First-principles data

compound & system & theory & remark & result \\
\hline
HBr on fluorinated α-Al2O3(1-102) with 8.2 nm⁻² terminal F and 8.2 nm⁻² bridging F & molecular adsorbate, areal density 0.82 nm⁻² & HSE06-D3//r2SCAN+rVV10 & not checked against measurements; the surface is metastable, as it has a lower form & adsorption energy (negative if bound) -0.24 eV \\
gaseous SiCpMe2 & name: (cyclopentadienyl)dimethylsilicon & binary-encounter-Bethe (BEB) theory on G0W0 levels//ωB97X-D3(BJ) & not checked against measurements & electron energy at the peak of the ionization cross section 68 eV \\
hydrogen interstitial close to the amorphous HfO2/amorphous In2O3 interface & amorphous HfO2 layer, 3.4 Å away from interface 1, bonded to 1 oxygen when the charge is +1 and to 2 hafnium when it is -1 & DFT (r2SCAN) & one site in one model; not converged with the cell's size; its depth differs with its charge; the same calculation in HSE06 missed its lab check & effective correlation energy U (charge 0) -3.90 eV \\
Ga-doped ZnTe (F-43m, 2.8×10²⁰ cm⁻³, 1.56% of Zn sites substituted) & periodic impurity array (q = 0), undoped r2SCAN+rVV10 latt. params., w/o SOC & DFT (r2SCAN) & not checked against measurements; its carriers are neither clearly free nor bound; the conduction band edge is ill-defined & shift on doping of the lowest level into which the conduction band edge splits (minority spin) -0.230 eV; spectral weight of the lowest level into which the conduction band edge splits (minority spin) 34 %; shift on doping of the second-lowest level into which the conduction band edge splits (minority spin) 0.072 eV; spectral weight of the second-lowest level into which the conduction band edge splits (minority spin) 64 % \\
monoclinic zirconium oxide & Mg_Zr–H_i pair, charge state 0, total spin 1/2, approximate point group C1 & PBEsol on HSE06 geometries & this charge is never the stable one & net spin on all the H atoms 0.00 electrons; net spin on all the Mg atoms 0.00 electrons; net spin on all the O atoms 1.02 electrons; net spin on all the Zr atoms -0.03 electrons \\
bare tetragonal SrTiO3(001), SrO-ended & ordered monolayer of the phosphonic acid C6H7O3P (R-PO(OH)2 → RPO3H* + H*, R = phenyl, H* on a surface anion), 4.95 molecules per nm², 3 per cell & BEEF-vdW on rev-vdW-DF2 geometries & not checked against measurements & reaction energy per molecule (from the uncoated surface and the gas, negative if favourable) -2.34 eV \\
formation of CHCHCHC* and adsorbed atomic carbon from CCHCHCHC* on iridium (111) precovered with N at an areal density of 3.9 at./nm² & cell cross-section 1.03 nm^2 & RPBE//rev-vdW-DF2 & the barrier may be too high, as the path starts above the reactants' lowest state; the saddle has no imaginary mode on a rigid slab; the layer rearranges into a higher form than its reference, and a lower one may exist & activation barrier from the adsorbed reactant 1.90 eV; reverse activation barrier from the separately adsorbed products 0.46 eV; energy of the transition state less that on the clean surface, both relative to the gas 0.94 eV \\
vapor-phase ligand metathesis of WOF4 with SiCl(CH3)3 giving WOClF3 and SiF(CH3)3 & - & transition-state theory with Eckart tunneling on ωB97M-V//ωB97X-D3(BJ) & not checked against measurements & log10 of the reaction probability per collision (100 °C, high-pressure limit) -13.5; log10 of the reaction probability per collision (200 °C, high-pressure limit) -11.9; log10 of the reaction probability per collision (300 °C, high-pressure limit) -10.8; log10 of the reaction probability per collision (400 °C, high-pressure limit) -10.1 \\
baddeleyite-type hafnium dioxide & Al_Hf–W_Hf pair, charge -2, spin 3/2, about C1 symmetry, nucleus: W with 6 O at 2.02 to 2.23 Å, part of the defect and with the most spin & hybrid DFT (HSE06) & transition-metal guests' couplings missed their lab check; much of the isotropic part may be the PAW potential's error; the PAW potential made test molecules' isotropic parts too large; the orbital term is left out, and may be large; the isotropic part lacks core polarization; in a test radical the isotropic part was over 25% off the all-electron value & isotropic ¹⁸³W hyperfine coupling a -167 MHz \\
Al(CH3)3 adsorbed on Al/Sc-terminated Al3Sc(111) precovered with 5.2 I per nm² & 1.16 nm² cell & RPBE//rev-vdW-DF2 & the same calculation in rev-vdW-DF2 missed its lab check on clean surfaces; it binds differently on the clean surface & change in adsorption energy from the clean surface (positive if weaker) 0.62 eV \\
Ta at the coincidence interface of Rh(111) with β-Si3N4(0001) & most stable site, one solute atom per 1.56 nm², matched at 25:3 surface cells, rotated by 30°, Si3N4 strained by 2% and 2% & DFT (r2SCAN) & an idealized interface, with no sites tried inside the Si3N4 & shortest Ta-N distance from the solute 2.02 Å; shortest Ta-Rh distance from the solute 2.64 Å; Bader charge of the Ta solute 1.80 e; Hirshfeld magnetic moment of the Ta solute 0.00 μB; Voronoi volume of the Ta solute 14.3 Å³ \\
gallium zinc oxide (amorphous, 1 Ga per 1 Zn) & Ga atom (bonded to 5 O at 1.87 to 2.32 Å), melt-quench model no. 5, without defects & LAK on r2SCAN geometries & such values missed their lab check; a learned potential made the glass & quadrupole coupling C_Q of ⁷¹Ga 12.7 MHz \\
bare Cu(111) surface & band of the bend of CH bonded to two C and Cu (the 5th highest in wavenumber of 8 such; one mode per cell) at the reacting site after the step RuCp2 → Ru(C5H5)* + C5H5*, supercell cross-section 0.9 nm² & DFT (PBEsol) & such values missed their lab check in r2SCAN+rVV10; the product may have lower forms & harmonic wavenumber 816 cm-1 \\
an O vacancy near the interface of HfO2/SiO2 on Si0.75Ge0.25(001) strained to Si & 0.9 Å into the amorphous SiO2 from interface 1, the upper (001) face of Si0.75Ge0.25 against SiO2 & TASK & one site in one model; shallow levels aren't counted & stable charge across the gap of Si0.75Ge0.25 0.00 e \\
transfer of H from adsorbed Mo(N(CH3)2)4 to the surface, giving Mo(CH3NCH2)(N(CH3)2)3* and H*, on Mo(110) carrying 9.1 NH per nm² & cell cross-section 1.75 nm^2 & optB88-vdW//rev-vdW-DF2 & the same calculation in rev-vdW-DF2 missed its lab check on clean surfaces' barriers; the layer rearranges into a higher form than its reference, and a lower one may exist; the layer has a lower arrangement that the search missed & activation barrier from the adsorbed reactant 0.56 eV \\
V_O + H near the Al2SiO5/GaN(0001) interface & depth 1.1 Å in a-Al2SiO5 from interface 2 with the N face (000-1) of GaN & DFT (r2SCAN) & one site in one model; not checked against measurements & binding energy (positive if bound) relative to interstitial H 2.8 Å into the amorphous Al2SiO5 (Fermi level at the CBM of GaN) 0.17 eV \\